DFT results

According to r2SCAN+rVV10, tetragonal (P42/nmc) HfO2 with Sm on 18.8% of the cation sites and compensating vacancies on 4.69% of the O sites (stress-free, one quasi-random Hf26Sm6O61 cell) (remark: this method missed its lab check; the tetragonal cell is distorted, and is tetragonal only on average; the cell is held, and may deform if free; nearer to cubic than to tetragonal) has a one third of the trace of the static dielectric tensor at fixed strain of 36.9, an ε_min^S (static, smallest principal value) of 25.0, an intermediate principal clamped static permittivity ε^S of 32.6 and a highest principal component of the static clamped-strain permittivity of 53.1.

At the r2SCAN level, a Ga atom (bonded to 5 O; 3.72 Å from the defect) at interstitial H (charge -1; as a hydroxyl; nearest metals Ga at 2.4 Å, Ga at 2.7 Å, In at 2.7 Å, Ga at 2.9 Å and Ga at 3.6 Å) in amorphous indium-gallium oxide (1:5 In:Ga) (remark: such values missed their lab check; a learned potential made the glass; metals trap two of the electrons, and in HSE06 such forms are almost never as stable as charge +1; includes a lasting rearrangement of the glass) shows a ⁷¹Ga quadrupole coupling constant (C_Q) of 20.5 MHz and a quadrupole asymmetry parameter η of 0.71.

At the r2SCAN-D4//PBE0-D3(BJ) level, the gas-phase reaction As(NHtBu)3 → As(NH2)(NHtBu)2 + Me2C=CH2 (remark: not checked against measurements) shows a one-step enthalpic barrier at 298 K of 267.4 kJ/mol.

At the BEEF-vdW on rescaled rev-vdW-DF2 geometries level, Ni in place of one Si atom in the top plane of the Ru/Si-terminated CsCl-type RuSi(110) surface (remark: the same calculation in rev-vdW-DF2 missed its lab check on pure metals) shows a substitution energy E_sub (Ni from FM bulk Ni, Si to bulk Si) of 1.50 eV and a ΔE_seg (this site minus the equivalent site at 4.2 Å depth) of 0.16 eV.